{"compound": "Li6InAuS4 (lithium indium gold sulfide)", "space_group": "R-3, #148", "method": "PET-OMAD-S (machine-learned potential)", "atomic volume [Å^3/atom]": 18}